{"compound": "hydroxylated monoclinic HfO2(-111), with 2.3 terminal OH, 2.3 bridging OH and 2.3 H2O per nm²", "system": "reaction O-H* + BCl3 → O-BCl2* + HCl (first ligand exchange), 1.31 nm² cell", "method": "RPBE//r²SCAN+rVV10", "remark": "r2SCAN+rVV10 missed its lab check on barriers; a lower path may exist; other bonds change too", "activation barrier (from the adsorbed state) [eV]": 0.86, "transition-state energy (relative to the separated reactants) [eV]": 0.14}
{"compound": "non-crystalline SiO₂ bearing 4.1 surface OH groups per nm²", "system": "reaction O-SiMe2Cl* + H2O → O-SiMe2(OH)* + HCl (co-reactant's ligand exchange; following O-H* + SiMe2Cl2 → O-SiMe2Cl* + HCl; the grafted Si is bonded to one O of the surface), cell area 1.45 nm²", "method": "rev-vdW-DF2//r²SCAN+rVV10", "remark": "r2SCAN+rVV10 missed its lab check on barriers; one patch of a glass that a learned potential made", "activation barrier (from the adsorbed state) [eV]": 0.92, "transition-state energy (relative to the separated reactants) [eV]": 0.44, "reverse barrier (from the adsorbed products) [eV]": 0.86}
{"compound": "clean Si(111)-(2×2) with adatoms", "system": "reaction Si3H8(g) → Si3H7* + H* (dissociative adsorption; Si3H7 goes to the Si rest atom and H to the Si adatom) at an adatom and the nearest rest atom (bare Si and bare Si), 1.54 nm² supercell", "method": "HSE06-D3(BJ)//r²SCAN+rVV10", "remark": "r2SCAN+rVV10 missed its lab check on barriers; a lower path may exist", "activation barrier (from the adsorbed state) [eV]": 0.64, "transition-state energy (relative to the separated reactants) [eV]": -0.11, "reverse barrier [eV]": 2.51, "overall barrier (largest rise from any state to a later one) [eV]": 0.64}
{"compound": "β-Si₃N₄(0001) slab with 6.0 NH₂ and 6.0 NH surface sites per nm²", "system": "reaction N-Ta(NtBu)(NEt2)2* + N2H4 → N-Ta(NtBu)(NEt2)(NHNH2)* + HNEt2 (co-reactant's ligand exchange; following N-H* + Ta(NtBu)(NEt2)3 → N-Ta(NtBu)(NEt2)2* + HNEt2; the grafted Ta is bonded to one NH of the surface), cell area 1.50 nm²", "method": "r²SCAN+rVV10", "remark": "this method missed its lab check on barriers; a higher saddle may lie on the way", "activation barrier (from the adsorbed state) [eV]": 0.96, "transition-state energy (relative to the separated reactants) [eV]": 0.36, "reverse barrier (from the adsorbed products) [eV]": 0.46}
{"compound": "otherwise clean Ge(001)-2×1", "system": "reaction CH2CH(CH3)2* → H* + CH2C(CH3)2(g) (β-hydride elimination; the group's β H atom goes to a surface Ge atom that is two bonds from its site) at the two atoms of one dimer (Ge-CH2CH(CH3)2 and Ge-H), 2.56 nm² cell", "method": "HSE06-D3(BJ)//r²SCAN+rVV10", "remark": "not checked against measurements", "activation barrier [eV]": 1.61, "reverse barrier (from the adsorbed products) [eV]": 0.69, "overall barrier (largest rise from any state to a later one, desorption included) [eV]": 1.96}